Simulation summary

Q: What does DFT (r2SCAN) give for trigonal NiGeTeO6 (P312) (start: r²SCAN)?
A: The band gap of the r2SCAN run from which G0W0 starts is 2.36 eV.

Q: What does DFT (r2SCAN) give for MgCr2S4 (Fd-3m) (start: r²SCAN)?
A: The band gap of the r2SCAN run from which G0W0 starts is 1.71 eV.